Calculated properties

Within PBEsol, InNb<sub>2</sub>C in R3m is found to have a near-Fermi-level density of states (DOS, window half-width ≈ 0.2 eV) of 0.412 states/eV per atom, a Fermi velocity averaged over the Fermi surface of 4.523 10⁵ m/s, a direction-averaged Drude plasma frequency of 4.195 eV, a ħω_p,ab of 4.843 eV, an unscreened plasma frequency along c of 2.429 eV and a direction-averaged resistivity scaling figure of merit (ρ<sub>0λ</sub>) of 15.32 10⁻¹⁶ Ω m².

Within r2SCAN+SOC, Ti<sub>5</sub>Ge in Cmmm is found to have a near-Fermi-level density of states (DOS, window half-width ≈ 0.2 eV) of 0.945 states/eV per atom.

Fe<sub>5</sub>Ge in Cmmm was studied in TM, where its near-Fermi-level density of states (DOS, window half-width ≈ 0.2 eV) equals 0.722 states/eV per atom, its spin polarization near the Fermi level equals -16.07 % and its maximum site-projected spin moment equals 2.505 Bohr magnetons.

Hg<sub>3</sub>La<sub>2</sub>Sr in P4/mmm was studied in HSEsol, where its near-Fermi-level density of states (DOS, window half-width ≈ 0.2 eV) equals 0.777 states/eV per atom.

Within PBEsol, Lu<sub>3</sub>C<sub>2</sub> in P-3m1 is found to have a near-Fermi-level density of states (DOS, window half-width ≈ 0.2 eV) of 0.556 states/eV per atom, a G<sub>VRH</sub> of 35.87 GPa, a Hill-averaged Young's modulus of 90.25 GPa, a C<sub>11</sub> of 188.9 GPa, a C<sub>12</sub> of 47.85 GPa and a C<sub>13</sub> of 16.10 GPa.

KIrS2 in R-3m was studied in r²SCAN, where its near-Fermi-level density of states (DOS, window half-width ≈ 0.2 eV) equals 0.182 states/eV per atom and its Fermi velocity averaged over the Fermi surface equals 2.073 10⁵ m/s.

Within HSE12, Pt<sub>2</sub>W in Immm (+3% biaxial strain in the (001) plane) is found to have a near-Fermi-level density of states (DOS, window half-width ≈ 0.2 eV) of 0.386 states/eV per atom, a Fermi velocity averaged over the Fermi surface of 7.552 10⁵ m/s, a total energy per atom referenced to zero strain of 51.62 meV atom⁻¹ and a mean in-plane stress σ<sub>∥</sub> (positive = tensile) of 17.42 GPa.

TiAl3-type Pd3In in I4/mmm (+1% biaxial strain in the (110) plane) was studied in PBEsol, where its near-Fermi-level density of states (DOS, window half-width ≈ 0.2 eV) equals 0.455 states/eV per atom, its Fermi velocity averaged over the Fermi surface equals 5.847 10⁵ m/s, its total energy per atom referenced to zero strain equals 2.157 meV atom⁻¹ and its mean in-plane stress σ<sub>∥</sub> (positive = tensile) equals 2.189 GPa.

Within HISS, Ta2W5 in I4/mmm is found to have a near-Fermi-level density of states (DOS, window half-width ≈ 0.2 eV) of 0.312 states/eV per atom.

Within LAK, Mo<sub>2</sub>WNb<sub>2</sub> in I4/mmm is found to have a near-Fermi-level density of states (DOS, window half-width ≈ 0.2 eV) of 0.544 states/eV per atom.

Mg3ZnTe4 in R-3m was studied in WC, where its near-Fermi-level density of states (DOS, window half-width ≈ 0.2 eV) equals 0.221 states/eV per atom.

Within r2SCAN-L, InPdRuMg in F-43m (-0.8% biaxial strain in the (111) plane) is found to have a near-Fermi-level density of states (DOS, window half-width ≈ 0.2 eV) of 0.429 states/eV per atom, a Fermi velocity averaged over the Fermi surface of 5.474 10⁵ m/s, a total energy per atom referenced to zero strain of 1.852 meV atom⁻¹ and a mean in-plane stress σ<sub>∥</sub> (positive = tensile) of -2.271 GPa.

Within PBEsol, SnZr<sub>2</sub> in P6<sub>3</sub>/mmc (remark: doubtful) is found to have a near-Fermi-level density of states (DOS, window half-width ≈ 0.2 eV) of 0.392 states/eV per atom, a ħω_p,ab of 1.539 eV and a ρ<sub>0λ</sub> within the basal plane of 73.01 10⁻¹⁶ Ω m².

Within optB88-vdW, Sn3Ge2C in I-4m2 (-1% uniaxial strain along [001]) is found to have a near-Fermi-level density of states (DOS, window half-width ≈ 0.2 eV) of 0.121 states/eV per atom.

AlNiCoNb in F-43m (at 6 GPa) was studied in PBEsol+SOC, where its near-Fermi-level density of states (DOS, window half-width ≈ 0.2 eV) equals 1.009 states/eV per atom, its maximum site-projected spin moment equals 0.458 Bohr magnetons and its magnitude of the largest atomic orbital magnetic moment equals 0.024 Bohr magnetons.

IrY<sub>2</sub>Si in Amm2 was studied in HISS, where its near-Fermi-level density of states (DOS, window half-width ≈ 0.2 eV) equals 0.438 states/eV per atom, its Fermi velocity averaged over the Fermi surface equals 4.084 10⁵ m/s, its G<sub>VRH</sub> equals 38.73 GPa, its Hill-averaged Young's modulus equals 103.0 GPa, its ν (Hill average) equals 0.330 and its v<sub>L</sub> (polycrystal) equals 4.501 km/s.

Within rev-vdW-DF2, ZrY<sub>4</sub> in I4/m is found to have a near-Fermi-level density of states (DOS, window half-width ≈ 0.2 eV) of 1.332 states/eV per atom.

InZnAgPd in F-43m was studied in HSE06, where its near-Fermi-level density of states (DOS, window half-width ≈ 0.2 eV) equals 0.241 states/eV per atom, its Fermi velocity averaged over the Fermi surface equals 14.52 10⁵ m/s, its G<sub>VRH</sub> equals 25.03 GPa, its Hill-averaged Young's modulus equals 69.84 GPa, its C<sub>11</sub> equals 121.8 GPa and its C<sub>12</sub> equals 105.1 GPa.

Within r2SCAN+SOC, RhAgW<sub>2</sub> in Pmm2 (on the lattice of W2IrRh) is found to have a near-Fermi-level density of states (DOS, window half-width ≈ 0.2 eV) of 0.603 states/eV per atom and a Fermi velocity averaged over the Fermi surface of 4.247 10⁵ m/s.

ZnAg<sub>2</sub>GeTe<sub>4</sub> in I-42m was studied in r2SCAN+SOC, where its near-Fermi-level density of states (DOS, window half-width ≈ 0.2 eV) equals 0.058 states/eV per atom.

Within LAK, GaIr<sub>2</sub>Zr in P4/mmm is found to have a near-Fermi-level density of states (DOS, window half-width ≈ 0.2 eV) of 0.317 states/eV per atom.

TlAg<sub>2</sub> in Cm was studied in BEEF-vdW, where its near-Fermi-level density of states (DOS, window half-width ≈ 0.2 eV) equals 0.419 states/eV per atom.

Within OFR2, V<sub>2</sub>HfC<sub>2</sub> in R-3m is found to have a near-Fermi-level density of states (DOS, window half-width ≈ 0.2 eV) of 0.405 states/eV per atom.

Within r2SCAN-L, Pd<sub>2</sub>Nb<sub>3</sub> in I4/mmm (-1.5% biaxial strain in the (001) plane) is found to have a near-Fermi-level density of states (DOS, window half-width ≈ 0.2 eV) of 0.724 states/eV per atom.